Relaxed structures from a DFT study of W on Ga's site near the interface of amorphous Al2O3 on amorphous InGaZnO4

They can include metastable forms and reference structures, such as a clean host or a free molecule. Learned potentials proposed many of the starting structures, and made any amorphous part.

A periodic cell (Al52Ga19In20O158WZn20, charge +1), relaxed in r2SCAN:
270
Lattice="11 0 0 0 11 0 0 0 25.6374" pbc="T T T"
O 7.697 9.501 0.126
O 0.375 9.999 0.242
W 8.106 3.916 0.271
In 2.809 4.077 0.42
Zn 6.832 0.149 0.636
Zn 3.525 0.643 0.613
O 9.307 5.223 0.595
O 5.864 7.338 0.671
O 6.116 3.109 1.044
In 3.739 7.583 1.046
O 1.545 7.798 1.125
In 9.486 9.172 1.098
Ga 6.072 5.524 1.231
O 4.136 5.439 1.291
In 0.151 6.237 1.26
Zn 10.923 2.994 1.512
O 3.436 9.899 1.507
O 3.092 2.323 1.583
O 0.219 1.09 1.659
O 8.79 2.944 1.683
Zn 1.577 9.724 1.818
O 5.845 0.312 2.299
O 0.71 4.499 2.322
Ga 5.984 2.119 2.551
O 9.711 7.496 2.571
O 8.875 10.531 2.623
Ga 10.446 0.348 3.134
O 6.496 5.77 3.101
O 4.391 7.814 3.079
Zn 8.479 6.11 3.347
Ga 2.967 2.108 3.394
In 4.418 9.976 3.397
O 0.502 9.769 3.475
O 1.153 6.758 3.644
Zn 8.915 2.919 3.679
O 4.732 2.736 3.814
O 7.248 2.039 3.886
O 2.979 0.398 4.021
Ga 1.344 4.896 4.017
Ga 10.861 8.023 3.988
Zn 5.06 4.76 4.057
Zn 2.963 7.179 4.243
O 9.327 4.641 4.323
O 1.773 3.03 4.396
In 7.591 10.955 4.375
O 10.156 1.549 4.472
In 6.055 7.462 4.453
O 6.12 9.514 4.508
O 3.241 5.242 4.553
Zn 1.74 10.247 4.999
O 7.973 6.993 5.167
O 3.055 8.866 5.154
Ga 5.767 2.41 5.52
O 6.222 4.215 5.591
Zn 0.177 2.827 5.655
O 10.745 8.088 5.778
O 8.951 10.169 5.767
O 0.84 4.867 5.882
O 6.693 0.949 6.082
In 8.297 5.01 6.078
O 5.078 6.815 6.19
In 2.808 4.009 6.323
O 4.147 2.29 6.527
O 0.991 10.712 6.735
Zn 0.333 6.485 6.761
In 8.796 8.276 6.752
In 9.939 0.488 7.015
In 3.908 8.293 6.987
Zn 2.776 0.889 7.105
O 9.719 2.613 7.087
O 1.502 2.503 7.17
Zn 5.642 5.375 7.434
O 4.207 10.381 7.381
O 9.476 6.261 7.452
O 1.832 7.588 7.609
O 7.038 8.804 7.839
Ga 0.904 9.196 7.828
In 6.382 10.828 7.785
O 7.428 4.455 7.885
O 3.97 4.477 7.999
O 8.391 0.39 8.465
Ga 4.362 2.705 8.525
O 10.186 8.932 8.468
In 8.04 2.562 8.564
O 6.023 1.894 8.654
In 0.246 3.085 8.769
O 3.294 1.174 9.101
Zn 8.571 5.528 9.09
O 4.205 8.3 9.106
O 10.879 1.022 9.248
O 5.906 6.088 9.316
O 1.953 9.723 9.333
Ga 3.865 10.19 9.283
Zn 2.256 7.559 9.603
O 9.47 3.832 9.666
In 6.311 8.13 9.68
O 5.641 10.42 9.943
Zn 1.574 0.521 9.968
O 1.668 3.894 10.014
Ga 9.999 7.942 10.067
O 8.323 7.099 10.228
In 9.341 0.212 10.445
O 4.509 3.386 10.383
Ga 4.685 5.25 10.378
O 0.474 6.925 10.38
Zn 5.973 1.408 10.58
O 7.907 1.751 10.68
O 3.177 6.35 10.789
Ga 2.845 2.97 11.181
O 9.759 9.364 11.267
O 2.091 1.357 11.591
In 1.204 5.322 11.614
In 9.156 3.038 11.712
O 3.4 9.316 11.791
Zn 7.49 6.351 11.977
Ga 4.215 7.471 11.978
O 5.912 8.419 11.966
O 5.407 5.886 12.051
O 5.133 1.218 12.273
O 10.981 3.639 12.288
Zn 5.052 10.3 12.266
O 10.074 0.997 12.416
O 8.102 4.635 12.449
O 2.799 4.152 12.566
Ga 0.868 1.212 12.929
Ga 9.803 8.916 13.065
O 8.303 7.765 13.232
Ga 2.286 9.099 13.274
Zn 4.329 4.829 13.432
O 0.538 8.254 13.387
O 3.223 7.331 13.493
O 0.566 5.587 13.641
Ga 5.93 1.992 13.69
O 7.798 2.167 13.737
Ga 6.682 8.436 13.782
O 1.487 10.724 13.836
O 5.866 3.796 14.021
O 6.253 10.192 14.039
Al 0.044 3.967 14.086
Al 7.717 4.061 14.07
O 0.755 2.334 14.345
O 9.512 9.991 14.525
Al 0.638 6.973 14.628
In 9.304 1.103 14.785
O 9.4 3.773 14.845
O 7.434 5.575 15.035
O 3.071 9.217 15.08
O 5.707 7.593 15.208
O 4.1 5.668 15.323
Al 3.613 7.489 15.304
O 5.322 1.433 15.383
O 10.185 7.247 15.57
Al 1.888 10.419 15.586
O 1.951 6.749 15.738
Al 6.177 10.908 15.653
O 3.031 3.353 15.773
Al 5.797 5.685 15.819
O 0.648 4.218 16.006
Al 8.631 6.488 16.019
Al 9.8 8.99 15.991
Al 1.36 2.47 16.066
Al 2.429 5.014 16.051
O 7.825 0.284 16.206
O 2.201 0.955 16.288
O 8.162 8.257 16.294
Al 4.567 2.744 16.39
O 0.427 9.661 16.353
O 10.492 1.856 16.527
Al 9.782 3.564 16.678
O 5.71 4.095 16.776
O 5.506 9.732 16.77
Al 6.499 8.21 16.901
O 8.046 2.789 17.211
O 8.922 5.143 17.162
O 6.653 6.382 17.346
O 3.943 7.633 17.264
Al 7.276 4.319 17.581
O 2.697 10.128 17.698
Al 7.873 1.131 17.758
O 2.486 5.169 17.827
Al 4.161 9.284 17.813
O 4.242 1.9 17.894
O 1.509 2.558 18.045
Al 2.592 1.004 18.124
Al 0.957 9.55 18.067
Al 2.709 6.84 18.298
O 10.281 3.5 18.521
O 1.349 7.905 18.529
O 6.457 0.495 18.625
Al 10.848 1.768 18.62
O 10.18 9.06 18.576
Al 1.141 4.272 18.657
O 6.772 8.495 18.671
O 0.836 0.186 18.814
O 9.282 0.798 18.762
O 0.102 5.706 18.932
Al 7.213 6.788 19.107
O 7.484 4.693 19.297
Al 9.444 5.021 19.284
Al 10.695 7.407 19.294
Al 5.06 1.438 19.413
O 8.936 6.806 19.362
O 4.556 9.298 19.594
Al 9.468 10.278 19.639
Al 6.381 9.925 19.762
O 3.339 0.8 19.863
O 3.443 6.709 19.912
O 5.917 6.35 20.239
O 5.955 2.753 20.343
O 1.867 4.215 20.344
O 0.415 1.898 20.443
O 7.984 10.145 20.497
Al 0.946 0.176 20.701
Al 6.126 4.59 20.652
Al 4.842 7.724 20.674
O 2.01 9.704 20.805
O 5.575 0.278 20.878
Al 3.705 10.358 20.942
Al 2.97 5.433 21.026
O 0.126 7.417 21.02
O 9.733 4.721 21.06
O 10.419 10.34 21.076
O 6.235 8.691 21.406
Al 1.271 2.975 21.484
Al 6.566 1.615 21.644
O 4.406 4.52 21.578
Al 1.673 8.127 21.759
Al 0.141 5.734 21.877
O 3.652 8.305 21.941
O 7.173 4.811 22.108
O 1.923 6.278 22.149
Al 7.64 9.479 22.089
O 8.226 2.182 22.169
Al 8.725 3.937 22.294
O 2.708 2.389 22.388
O 1 0.415 22.514
O 0.51 3.974 22.673
Al 4.158 3.267 22.807
Al 10.635 10.161 22.844
O 3.829 10.873 22.754
O 7.125 0.019 23.021
O 5.563 2.172 23.004
O 9.094 8.951 22.963
Al 2.455 0.854 23.277
O 0.809 8.824 23.284
O 10.274 6.014 23.389
Al 6.582 5.692 23.538
O 5.086 6.491 23.533
Al 4.214 7.965 23.568
Al 5.369 10.863 23.643
Al 8.441 1.215 23.7
Al 9.412 7.421 23.863
O 9.942 0.374 24.102
O 9.094 3.85 24.08
O 5.491 9.14 24.137
O 7.675 7.016 24.163
Al 10.927 4.242 24.313
O 4.084 3.375 24.57
O 6.615 4.262 24.601
O 2.934 8.121 24.741
Al 5.742 2.591 24.889
O 2.081 0.777 24.953
Al 1.139 8.464 25.027
O 7.573 1.865 25.098
Al 6.691 8.224 25.083
O 5.205 0.78 25.165
O 0.147 2.671 25.241
O 1.149 5.129 25.328
Al 0.334 0.862 25.42
O 10.328 7.75 25.364

A periodic cell (Al52Ga19In20O158WZn20, charge +3), relaxed in r2SCAN:
270
Lattice="11 0 0 0 11 0 0 0 25.6374" pbc="T T T"
W 8.806 3.534 0.117
O 10.193 2.369 0.244
O 7.569 9.26 0.158
O 0.315 9.93 0.238
In 2.791 3.976 0.453
Zn 3.392 0.618 0.678
O 5.863 7.13 0.707
Zn 6.377 10.53 0.814
In 3.718 7.526 1.038
Ga 5.83 5.248 1.126
O 1.52 7.736 1.094
In 9.396 8.906 1.071
O 5.72 3.126 1.172
In 0.255 6.09 1.153
O 3.96 5.4 1.337
O 3.368 9.853 1.535
O 2.873 2.225 1.743
O 8.448 3.769 1.834
Zn 1.501 9.654 1.835
O 0.281 0.816 1.855
Zn 0.779 2.557 2.237
O 0.971 4.418 2.188
O 5.631 0.173 2.399
Ga 6.019 1.98 2.519
O 9.745 7.168 2.474
O 8.889 10.189 2.638
O 6.506 5.525 2.912
O 4.407 7.696 3.058
Ga 10.364 0.065 3.285
Zn 8.492 5.742 3.266
O 7.576 1.645 3.378
O 0.491 9.546 3.508
In 4.3 9.819 3.525
Ga 3.09 1.973 3.6
O 1.254 6.643 3.597
Zn 8.937 2.791 3.776
O 4.845 2.546 3.892
Ga 10.845 7.777 3.914
Zn 5.175 4.588 4.046
Ga 1.464 4.823 3.97
O 2.948 0.288 4.216
O 1.592 2.88 4.187
Zn 3.053 7.005 4.274
In 6.115 7.276 4.343
In 7.52 10.744 4.293
O 9.526 4.444 4.382
O 3.338 5.028 4.543
O 6.074 9.322 4.54
O 10.193 1.347 4.585
O 8.001 6.773 5.061
O 3.059 8.729 5.128
Zn 1.654 10.028 5.058
O 6.443 4.016 5.455
Ga 5.7 2.351 5.673
Zn 0.179 2.895 5.668
O 10.701 7.947 5.686
O 8.915 10.059 5.696
O 0.958 4.88 5.845
O 6.685 0.877 5.923
In 8.419 4.862 6.112
O 5.073 6.7 6.117
In 2.833 4.109 6.483
O 4.082 2.325 6.554
In 8.802 8.175 6.698
O 0.962 10.681 6.733
In 9.906 0.514 6.811
Zn 0.375 6.478 6.784
O 9.68 2.687 7.018
In 3.988 8.261 6.955
Zn 2.736 0.874 7.087
O 1.502 2.541 7.153
O 4.219 10.365 7.314
O 9.515 6.187 7.446
Zn 5.715 5.463 7.511
O 1.845 7.612 7.589
In 6.43 10.775 7.693
O 7.042 8.729 7.773
O 7.405 4.461 7.891
Ga 0.907 9.219 7.904
O 4.074 4.49 8.067
O 8.427 0.404 8.331
O 10.179 8.874 8.441
O 6.034 1.861 8.562
In 8.045 2.56 8.559
Ga 4.382 2.69 8.598
In 0.25 3.07 8.789
O 3.317 1.147 9.07
Zn 8.572 5.515 9.109
O 4.232 8.286 9.061
O 10.935 1.009 9.177
Ga 3.896 10.179 9.229
O 5.951 6.117 9.371
O 1.984 9.73 9.354
Zn 2.295 7.533 9.576
O 9.474 3.812 9.665
In 6.351 8.165 9.694
O 5.709 10.386 9.817
Zn 1.608 0.535 9.988
O 1.697 3.905 9.997
Ga 10.014 7.918 10.061
O 8.34 7.09 10.23
In 9.386 0.189 10.328
O 0.501 6.909 10.342
O 4.534 3.388 10.421
Ga 4.723 5.259 10.412
Zn 6.028 1.284 10.534
O 7.923 1.713 10.602
O 3.209 6.356 10.787
Ga 2.86 3.009 11.212
O 9.737 9.358 11.218
O 2.129 1.389 11.597
In 1.183 5.322 11.601
In 9.142 2.985 11.723
O 3.412 9.353 11.768
Zn 7.522 6.366 11.993
Ga 4.229 7.498 11.973
O 5.913 8.464 11.972
O 5.425 5.914 12.082
O 10.086 0.979 12.244
O 5.186 1.206 12.237
O 0.005 3.579 12.286
O 8.135 4.639 12.439
Zn 5.002 10.315 12.387
O 2.777 4.188 12.597
Ga 0.82 1.261 12.86
Ga 9.783 8.99 13.031
O 8.306 7.804 13.24
Ga 2.262 9.134 13.23
O 0.513 8.303 13.342
Zn 4.335 4.852 13.441
O 3.21 7.381 13.469
O 0.434 5.625 13.569
Ga 5.968 1.997 13.657
O 7.844 2.18 13.703
Ga 6.683 8.464 13.791
O 1.459 10.767 13.768
O 5.877 3.798 13.991
Al 10.997 3.985 14.073
Al 7.707 4.098 14.062
O 6.249 10.218 14.072
O 0.545 2.248 14.375
O 9.488 10.064 14.501
Al 0.593 7.005 14.56
In 9.341 1.172 14.841
O 9.359 3.821 14.869
O 7.412 5.615 15.043
O 3.035 9.273 15.053
O 5.697 7.639 15.225
O 4.078 5.715 15.312
Al 3.572 7.543 15.28
O 5.332 1.474 15.358
O 10.173 7.31 15.544
Al 1.837 10.477 15.51
O 3.006 3.387 15.741
O 1.914 6.78 15.657
Al 6.189 10.96 15.675
Al 5.769 5.754 15.822
O 0.641 4.252 15.896
Al 2.39 5.055 16.003
Al 8.628 6.545 15.988
Al 9.777 9.05 15.959
Al 1.33 2.505 16.057
O 7.828 0.366 16.247
O 2.167 0.984 16.266
O 8.146 8.305 16.299
O 0.395 9.736 16.332
Al 4.556 2.785 16.351
O 10.474 1.936 16.613
Al 9.764 3.645 16.678
O 5.685 4.146 16.759
O 5.515 9.793 16.804
Al 6.488 8.258 16.921
O 8.936 5.234 17.177
O 3.895 7.71 17.229
O 8.045 2.894 17.258
O 6.62 6.421 17.374
Al 7.236 4.417 17.584
O 2.677 10.184 17.745
Al 7.86 1.232 17.793
O 2.356 5.267 17.778
Al 4.144 9.349 17.815
O 4.226 1.933 17.857
O 1.522 2.619 18.015
Al 0.927 9.63 18.045
Al 2.571 1.054 18.104
Al 2.685 6.912 18.27
O 10.361 3.662 18.49
O 1.273 7.934 18.47
Al 10.851 1.858 18.591
O 10.153 9.181 18.584
O 6.444 0.599 18.679
Al 1.209 4.29 18.747
O 6.751 8.532 18.706
O 0.818 0.268 18.81
O 9.265 0.938 18.813
Al 7.218 6.827 19.127
O 7.441 4.772 19.315
Al 9.43 5.067 19.277
O 8.975 6.847 19.271
Al 10.668 7.546 19.314
Al 5.011 1.54 19.404
O 0.228 5.727 19.476
O 4.55 9.393 19.605
Al 9.458 10.403 19.656
O 3.544 6.755 19.817
Al 6.365 10.005 19.768
O 3.301 0.918 19.883
O 2.182 4.138 20.267
O 0.472 2.028 20.425
O 5.851 2.852 20.396
O 5.998 6.443 20.373
O 7.967 10.22 20.506
Al 0.966 0.293 20.69
Al 6.113 4.677 20.743
Al 4.859 7.817 20.66
O 2.04 9.812 20.835
O 5.505 0.351 20.921
O 9.567 4.723 21.014
Al 3.033 5.517 20.972
O 0.024 7.72 21.021
Al 3.716 10.495 20.968
O 10.419 10.506 21.077
Al 1.414 3.057 21.452
Al 0.114 5.859 21.494
O 6.199 8.803 21.455
Al 6.456 1.688 21.658
O 4.439 4.691 21.723
Al 1.641 8.243 21.733
O 1.87 6.414 21.907
O 3.667 8.291 21.96
O 8.161 2.071 22.07
Al 7.625 9.558 22.097
Al 8.688 3.791 22.151
O 7.117 4.67 22.279
O 0.999 0.525 22.523
O 2.748 2.491 22.522
O 0.626 4.2 22.454
Al 10.652 10.252 22.819
Al 4.208 3.375 22.889
O 9.109 9.08 22.934
O 3.778 10.957 22.864
O 7.068 0.005 23.125
O 5.598 2.253 23.113
O 10.328 6.196 23.112
O 0.828 8.925 23.289
Al 2.393 0.964 23.375
Al 8.394 1.185 23.646
Al 4.209 7.977 23.581
Al 6.746 5.649 23.707
Al 9.465 7.538 23.734
Al 5.33 10.881 23.731
O 9.381 3.658 23.758
O 5.336 6.657 23.776
Al 10.896 4.739 23.964
O 9.913 0.405 24.118
O 7.808 7.033 24.113
O 5.388 9.181 24.281
O 4.232 3.543 24.647
O 2.9 8.034 24.725
O 7.628 2.068 25.018
Al 5.786 2.612 25.047
Al 6.555 7.986 24.988
Al 1.12 8.448 25.004
O 1.855 1.069 25.056
O 6.911 4.556 25.158
O 1.216 4.932 25.154
O 5.197 0.791 25.285
O 10.37 7.694 25.268
Al 0.119 0.724 25.577
O 9.73 5.107 25.633

A periodic cell (Al52Ga19In20O158WZn20, charge +3), relaxed in HSE06:
270
Lattice="11 0 0 0 11 0 0 0 25.6374" pbc="T T T"
O 7.562 9.275 0.144
W 8.87 3.393 0.168
O 0.277 9.899 0.242
In 2.732 4.019 0.453
Zn 3.426 0.633 0.658
O 5.835 7.162 0.7
O 9.3 5.031 0.759
Zn 6.394 10.585 0.786
In 3.708 7.548 1.034
Ga 5.797 5.267 1.094
O 1.499 7.699 1.086
In 9.359 8.961 1.089
O 5.69 3.138 1.181
In 0.147 6.106 1.19
O 3.928 5.43 1.285
O 3.356 9.852 1.527
O 0.188 0.883 1.744
O 2.806 2.245 1.692
O 8.443 2.728 1.742
Zn 1.494 9.611 1.82
Zn 0.739 2.593 2.236
O 0.978 4.467 2.196
O 5.603 0.255 2.331
O 9.729 7.316 2.507
Ga 5.992 2.031 2.551
O 8.806 10.296 2.657
O 6.489 5.522 2.875
O 4.381 7.72 3.063
Ga 10.338 0.124 3.199
Zn 8.445 5.902 3.217
Ga 3.048 1.989 3.546
O 0.469 9.619 3.492
In 4.317 9.862 3.486
O 1.2 6.673 3.647
Zn 8.857 2.762 3.71
O 7.204 1.843 3.906
O 4.741 2.625 3.866
Ga 10.838 7.859 3.941
Zn 5.116 4.631 4.038
Ga 1.427 4.84 3.992
O 2.938 0.299 4.15
O 1.569 2.883 4.169
O 9.319 4.498 4.273
Zn 3.01 7.051 4.282
In 6.07 7.344 4.346
O 10.147 1.447 4.419
O 6.108 9.389 4.433
In 7.557 10.822 4.474
O 3.278 5.072 4.569
O 7.956 6.875 5.039
Zn 1.662 10.074 5.046
O 3.069 8.77 5.142
O 6.281 4.114 5.543
Ga 5.765 2.326 5.568
Zn 0.164 2.739 5.667
O 10.696 7.978 5.713
O 0.894 4.805 5.844
O 8.972 10.114 5.811
In 8.306 4.952 6.024
O 6.643 0.842 6.123
O 5.082 6.747 6.113
In 2.813 4.023 6.434
O 4.131 2.289 6.536
Zn 0.346 6.439 6.733
In 8.797 8.195 6.724
O 0.992 10.639 6.77
In 3.969 8.247 6.972
In 9.954 0.379 7.128
Zn 2.804 0.843 7.106
O 1.513 2.48 7.149
O 9.74 2.498 7.099
Zn 5.677 5.357 7.442
O 9.465 6.204 7.383
O 4.213 10.32 7.375
O 1.851 7.551 7.587
O 7.454 4.413 7.837
O 7.058 8.741 7.819
In 6.402 10.771 7.846
Ga 0.942 9.152 7.896
O 4.018 4.453 8.03
O 10.205 8.873 8.45
O 8.389 0.353 8.522
In 8.051 2.536 8.572
Ga 4.377 2.671 8.572
O 6.039 1.878 8.666
In 0.252 3.013 8.783
O 3.314 1.129 9.087
Zn 8.586 5.501 9.057
O 4.242 8.246 9.075
O 10.907 0.957 9.256
O 5.94 6.053 9.322
Ga 3.886 10.13 9.277
O 1.99 9.678 9.368
O 9.483 3.798 9.646
Zn 2.278 7.488 9.583
In 6.337 8.088 9.676
O 5.666 10.372 9.907
Zn 1.619 0.485 9.998
O 1.643 3.894 10.001
Ga 10.004 7.939 10.084
O 8.343 7.071 10.217
O 4.489 3.385 10.402
Ga 4.712 5.244 10.4
O 0.477 6.911 10.373
In 9.351 0.225 10.49
Zn 6.009 1.355 10.591
O 7.925 1.767 10.683
O 3.206 6.344 10.797
Ga 2.823 3.008 11.191
O 9.735 9.359 11.27
O 2.081 1.397 11.592
In 1.175 5.323 11.615
In 9.146 3.061 11.723
O 3.42 9.333 11.794
Zn 7.515 6.37 11.997
Ga 4.228 7.482 11.983
O 5.923 8.422 11.984
O 5.416 5.896 12.06
O 5.184 1.207 12.286
O 10.979 3.633 12.301
Zn 5.04 10.301 12.349
O 10.07 1.013 12.381
O 8.109 4.649 12.475
O 2.772 4.186 12.574
Ga 0.844 1.25 12.913
Ga 9.791 8.954 13.08
O 8.304 7.791 13.262
Ga 2.282 9.12 13.259
Zn 4.324 4.845 13.436
O 0.527 8.297 13.382
O 3.228 7.372 13.492
O 0.497 5.626 13.61
Ga 5.952 2.011 13.7
O 7.818 2.195 13.767
Ga 6.682 8.454 13.804
O 1.484 10.756 13.795
O 5.864 3.812 14.031
Al 0.017 3.996 14.092
Al 7.708 4.087 14.094
O 6.258 10.204 14.08
O 0.64 2.308 14.373
O 9.493 10.043 14.538
Al 0.611 7.005 14.602
In 9.315 1.149 14.825
O 9.38 3.831 14.874
O 7.423 5.594 15.083
O 3.051 9.261 15.071
O 5.709 7.621 15.236
O 4.081 5.707 15.329
Al 3.588 7.532 15.297
O 5.324 1.465 15.387
Al 1.86 10.466 15.534
O 10.177 7.3 15.571
O 1.93 6.784 15.7
Al 6.189 10.95 15.678
O 3.015 3.39 15.768
Al 5.772 5.729 15.831
O 0.643 4.256 15.943
Al 2.398 5.053 16.022
Al 8.631 6.537 16.018
Al 9.787 9.036 15.999
Al 1.346 2.508 16.062
O 7.822 0.366 16.245
O 2.176 0.982 16.278
O 8.153 8.29 16.325
O 0.416 9.718 16.333
Al 4.56 2.783 16.375
O 10.471 1.924 16.583
Al 9.777 3.637 16.678
O 5.689 4.136 16.785
O 5.524 9.781 16.806
Al 6.486 8.239 16.924
O 8.951 5.225 17.202
O 3.913 7.707 17.241
O 8.054 2.895 17.264
O 6.627 6.406 17.382
Al 7.247 4.417 17.588
O 2.687 10.178 17.741
Al 7.863 1.232 17.784
O 2.361 5.263 17.794
Al 4.156 9.346 17.816
O 4.227 1.933 17.877
O 1.516 2.603 18.015
Al 0.94 9.617 18.038
Al 2.579 1.05 18.107
Al 2.687 6.912 18.259
O 10.361 3.644 18.503
O 1.273 7.926 18.468
O 10.149 9.168 18.546
Al 10.854 1.841 18.578
O 6.45 0.598 18.673
Al 1.196 4.282 18.726
O 6.728 8.517 18.71
O 0.818 0.245 18.805
O 9.27 0.922 18.795
Al 7.212 6.817 19.129
O 7.442 4.777 19.321
Al 9.415 5.061 19.278
O 8.97 6.848 19.27
Al 10.662 7.541 19.289
Al 5.025 1.536 19.413
O 0.212 5.718 19.466
O 4.548 9.404 19.608
Al 9.464 10.387 19.631
O 3.539 6.762 19.812
Al 6.364 10.006 19.761
O 3.305 0.914 19.883
O 2.186 4.13 20.235
O 0.475 1.995 20.407
O 5.867 2.862 20.394
O 5.987 6.44 20.371
O 7.975 10.199 20.483
Al 0.959 0.265 20.68
Al 6.105 4.681 20.747
Al 4.854 7.816 20.655
O 2.046 9.8 20.835
O 5.526 0.375 20.913
Al 3.028 5.511 20.947
O 9.544 4.769 21.038
O 0.032 7.726 20.99
Al 3.718 10.497 20.953
O 10.412 10.479 21.062
Al 1.439 3.026 21.394
Al 0.102 5.883 21.439
O 6.187 8.812 21.441
Al 6.475 1.721 21.665
O 4.419 4.683 21.718
Al 1.645 8.228 21.726
O 1.856 6.393 21.884
O 3.654 8.268 21.958
O 8.188 2.14 22.126
Al 7.622 9.546 22.072
Al 8.675 3.876 22.22
O 7.087 4.699 22.287
O 0.618 4.159 22.379
O 0.989 0.493 22.51
O 2.736 2.467 22.495
Al 10.647 10.222 22.803
O 3.788 10.947 22.826
Al 4.182 3.366 22.882
O 9.091 9.06 22.928
O 7.069 0.013 23.077
O 5.585 2.275 23.102
O 10.398 6.24 23.107
Al 2.396 0.931 23.34
O 0.803 8.891 23.292
Al 8.383 1.141 23.622
Al 4.203 8.013 23.584
Al 6.715 5.651 23.731
Al 9.458 7.528 23.745
Al 5.333 10.913 23.705
Al 10.981 4.751 23.846
O 5.342 6.708 23.778
O 9.333 3.96 23.871
O 9.906 0.384 24.102
O 7.808 7.011 24.131
O 5.39 9.214 24.265
O 4.148 3.528 24.638
O 2.888 8.045 24.726
O 7.638 2.092 24.929
O 1.888 0.978 25.016
Al 5.782 2.688 25.042
Al 6.541 7.995 24.974
Al 1.095 8.412 25.011
O 6.772 4.527 25.142
O 5.21 0.824 25.247
O 1.053 4.94 25.203
O 10.326 7.647 25.305
Al 0.16 0.707 25.524
O 10.41 2.498 25.632
